We ran r²SCAN on a Zn atom (bonded to 3 O and 1 H; to 4 O without the defect; 1.97 Å from the defect) at an O vacancy holding one H (charge -1; as H on metal; the missing O was bonded to 1 In, 1 Ga and 2 Zn; nearest metals Ga at 1.9 Å, In at 2.2 Å, Zn at 2.2 Å, Zn at 2.7 Å and Zn at 3.6 Å) in amorphous InGaZnO4 (cooled at 270 K/ps) (remark: such values missed their lab check; a learned potential made the glass; it may ionize in a larger cell; metals trap two of the electrons, and in HSE06 such forms are almost never as stable as charge +1) and found that its C_Q(⁶⁷Zn) is -34.4 MHz and its EFG asymmetry parameter η is 0.56. When wz-Al₀.₆₇Sc₀.₃₃N with a cation-site La concentration of 8.33% ((0001) film at 0% biaxial strain, one quasi-random Al28Sc16La4N48 cell) is calculated with r²SCAN+rVV10, the effective number of nearest neighbors of Al is 4.0, the average first-shell bond length of Al is 1.918 Å, the effective number of nearest neighbors of Sc is 4.0, the average first-shell bond length of Sc is 2.095 Å, the effective number of nearest neighbors of La is 4.0 and the average first-shell bond length of La is 2.339 Å. When gaseous MoCl(OMe)⁻ (sextet, anion of: chloro(methoxo)molybdenum) is calculated with ωB97X-D3(BJ), the r(Mo-Cl) is 2.465 Å, the r(Mo-O) is 2.055 Å and the angle subtended at Mo by Cl and O is 173 degrees. When the reaction O-H* + Hf(NMe2)4 → O-Hf(NMe2)3* + HNMe2 (Hf(NMe2)4 = tetrakis(dimethylamido)hafnium) at a full inhibitor layer of hexanethiol (bound by HexSH + OH* → C6H13S* + H2O; 4.2 per nm²) on amorphous HfO2 with 6.7 OH per nm² (1.19 nm² cell) is calculated with HSE06-D3(BJ)//r²SCAN+rVV10 (remark: not checked against measurements; one patch of a glass that a learned potential made), the energy change of reaction from isolated reactants to adsorbed products is 1.67 eV and the overall reaction energy, separated reactants to separated products is 0.04 eV. We ran optB88-vdW//rev-vdW-DF2 on the dissociation of adsorbed N(CH₃)₂ into adsorbed CH₃NCH₂ and H on the Al/Ni-terminated NiAl(110) surface (remark: not checked against measurements) and found that its surface reaction energy ΔE, each adsorbate in its own cell is 0.27 eV. We ran binary-encounter-Bethe (BEB) theory on Hartree-Fock orbitals with an ωB97M-V threshold on gaseous BiO (name: bismuth monoxide) (remark: not checked against measurements) and found that its peak value of the total electron ionisation cross-section Q_ion is 5.78 Å² and its electron energy E_max at peak ionization cross section is 62 eV. We ran LAK on r²SCAN geometries on an O atom (bonded to 2 Ga and 1 Zn; 3.10 Å from the defect) at an O vacancy (charge +2; the missing O was bonded to 1 In, 1 Ga and 2 Zn; nearest metals In at 2.4 Å, Zn at 2.5 Å, Zn at 2.8 Å, Ga at 3.0 Å and Ga at 3.3 Å) in a-InGaZnO (In:Ga:Zn = 1:3:2) (remark: such values missed their lab check; a learned potential made the glass) and found that its ¹⁷O quadrupolar coupling constant C_Q is 4.71 MHz. We ran scalar-relativistic r²SCAN on the Ga + Ag system (two neutral atoms in free space) (lowest electronic state found) and found that its energy of the highest occupied orbital at an internuclear distance of 0.3 Å is -2.60 eV, its energy of the highest occupied orbital at an internuclear distance of 0.35 Å is -6.23 eV, its energy of the highest occupied orbital at an internuclear distance of 0.4 Å is -6.80 eV, its energy of the highest occupied orbital at an internuclear distance of 0.45 Å is -6.22 eV, its energy of the highest occupied orbital at an internuclear distance of 0.5 Å is -5.54 eV and its energy of the highest occupied orbital at an internuclear distance of 0.6 Å is -4.81 eV. When the gas-phase dissociative ionization e⁻ + MgEtCl → MgEt + Cl⁺ + 2 e⁻ is calculated with r²SCAN-D4//ωB97X-D3(BJ) (remark: not checked against measurements), the 0 K thermochemical limit for the reaction is 17.83 eV. When ZrRhGa intermetallic [P-62m] (r2SCAN structure) is calculated with PBEsol + Boltzmann transport with a constant relaxation time (remark: the same calculation in r2SCAN missed its lab check on Hall coefficients for a constant mean free path; so anisotropic that a polycrystal's value can lie far from the mean), the low-field Hall coefficient R0 for H ∥ a at T = 295 K is -1.65 ×10⁻¹⁰ m³/C, the ordinary Hall resistivity per unit field ρH/B at 295 K for weak B along c (negative for electron-like conduction) is -0.023 ×10⁻¹⁰ m³/C and the low-field ordinary Hall constant at 295 K, averaged over field directions (positive if hole-like) is -1.10 ×10⁻¹⁰ m³/C. When In-site-doped InAs (F-43m) with 2.8×10²⁰ Si atoms per cm³ (1.56% of that sublattice) (periodic array of neutral dopants, at the undoped r2SCAN+rVV10 lattice, no spin-orbit coupling) is calculated with r²SCAN (remark: not checked against measurements), the EV(doped) − EV(undoped) with the host cores aligned is -0.025 eV, the spectral weight retained by the valence band edge is 98 %, the Si contribution to the valence band maximum is 0.1 %, the CBM energy of the doped crystal relative to the pristine CBM, after alignment at the host cores is -0.068 eV, the CBM spectral weight is 97 % and the Si character of the CBM is 1.2 %. When an O atom (bonded to 2 H, and to Ti of the surface) of intact adsorbed H2O on clean C54-TiSi₂(001) (coverage 0.64 per nm²) is calculated with r²SCAN ΔSCF on r²SCAN+rVV10 geometries (remark: not checked against measurements; the thin slab distorts; the surface is metastable, as it has a lower form), the O 1s CLS relative to O coordinated to 2 H in an isolated H₂O molecule, with the pre-adsorption surface work function added is -1.79 eV, the initial-state O 1s CLS vs O bonded to 2 H in H₂O(g), after adding Φ of the adsorbate-free surface is 2.02 eV and the relaxation contribution to the O 1s chemical shift relative to O bonded to 2 H in the free H₂O molecule, after addition of the adsorbate-free substrate's work function is -3.81 eV. We ran r²SCAN+rVV10 on a freestanding (011)-oriented monoclinic Hf₀.₅Zr₀.₅O₂ (P21/c) thin film with a thickness of 8 cation layers (Hf and Zr in alternate planes, with 1 H2O taken up on each face per 38 Å² cell) (remark: not checked against measurements) and found that its layer-resolved ECoN averaged over both slab faces, cation layer 1 from the surface is 5.8, its layer-resolved ECoN averaged over both slab faces, cation layer 2 from the surface is 6.65, its layer-resolved ECoN averaged over both slab faces, cation layer 3 from the surface is 6.8 and its layer-resolved ECoN averaged over both slab faces, cation layer 4 from the surface is 6.7. We ran r²SCAN+rVV10 on PH3 adsorbed on α-cristobalite SiO2(101) with 2.4 OSiMe3 and 2.4 OH per nm² (coverage 0.61 per nm², intact) (remark: not checked against measurements; one of several forms of this termination) and found that its adsorption energy, negative when adsorption is favourable is -0.34 eV. We ran transition-state theory on optB88-vdW//r²SCAN+rVV10 on the reaction HfCp(NMe2)3 → C11H22HfN3* + H* (by C-H scission; HfCp(NMe2)3 = (cyclopentadienyl)tris(dimethylamido)hafnium) at a full inhibitor layer of 1-octanethiol (bound by OctSH → C8H17S* + ½ H2; 6.1 per nm²) on Cu(111) (clean surface) (1.48 nm² cell, gas at 10 Pa) (remark: not checked against measurements; a structure isn't fully relaxed; a surface atom is drawn up, over an unknown barrier; from a constrained structure, not a true saddle; its electronic state is in doubt; with estimated vibrations) and found that its log10[k(250 °C)/s⁻¹] for the adsorbed precursor state reacting is -28.7. We ran a collision-limit estimate on PBE0-D3(BJ) on the gas-phase reaction Cu(C5Me5)2 → Cu(C5Me5) + C5Me5 (remark: not checked against measurements; the functionals disagree widely) and found that its upper-limit estimate of log10(k∞ / s⁻¹) at T = 200 °C is -5.0, its upper-limit estimate of log10(k∞ / s⁻¹) at T = 300 °C is -0.7 and its upper-limit estimate of log10(k∞ / s⁻¹) at T = 400 °C is 2.4.